PET-OMAD-S (machine-learned potential) gives ordered Si$_{0.5}$Ge$_{0.5}$ [P3m1, #156] (ε$_{biax}$ = +1.2% in the (0001) plane) a V/N of 21.6 Å3/atom.

LAK gives CsBa2PI2 [P-6m2] (on the lattice of CsBa2PBr2) a conduction-band effective mass of 0.53 m0.